First-principles data

When LuCu<sub>2</sub>ScS<sub>4</sub> (space group Pmc2<sub>1</sub>, orthorhombic) is calculated with r2SCAN, the density is 5.26 g/cm³, the energy above competing phases is 6 meV/atom and the cohesive energy is 5.02 eV/atom.
When Si2ON2 (space group P42/m) is calculated with r2SCAN, the density is 2.46 g/cm³, the energy above competing phases is 78 meV/atom and the cohesive energy is 6.10 eV/atom. When Si2ON2 (sinoite, Cmc21) is measured, the density is 2.84 g/cm³ (calculated density).
When LaOsAl4Si2 (space group P4/mmm) is calculated with PBE, the density is 5.51 g/cm³, the cohesive energy is 4.92 eV/atom and the states at Fermi level is 0.37 per eV per atom.
When Li<sub>3</sub>AlF<sub>6</sub> (space group R3, rhombohedral) is calculated with r2SCAN, the density is 2.93 g/cm³, the energy above competing phases is -21 meV/atom and the cohesive energy is 4.83 eV/atom.
When SrNiF<sub>4</sub> (space group Cmc2<sub>1</sub>, orthorhombic) is calculated with r2SCAN, the density is 4.61 g/cm³, the energy above competing phases is 12 meV/atom and the cohesive energy is 4.90 eV/atom.
We ran r2SCAN on Ta<sub>2</sub>Nb<sub>3</sub>Os<sub>4</sub> (space group I4/mmm, tetragonal) and found that its density is 15.76 g/cm³, its cohesive energy is 7.77 eV/atom and its states at Fermi level is 0.62 per eV per atom.
When NiZr4S8 (space group P3m1) is calculated with r2SCAN, the density is 4.12 g/cm³ and the cohesive energy is 5.60 eV/atom.
We ran PBE on Mo(OH)<sub>3</sub> (space group P1, triclinic) and found that its density is 4.25 g/cm³ and its cohesive energy is 4.39 eV/atom.